Computed values

formula, symmetry, method, ratio of the second-greatest to the greatest of the three principal plasma energies, share of sunlight that a flat surface absorbs [%], transmittance of daylight through a film 10 nm thick [%], plasmonic quality −ε1/ε2 at 633 nm, reflectance at 633 nm [%], contrast of the reflectance between polarisations at 633 nm [points]
CaCu2Ga2, No. 129, r2SCAN meta-GGA, 1, 25, 32, 1.08, 75, 2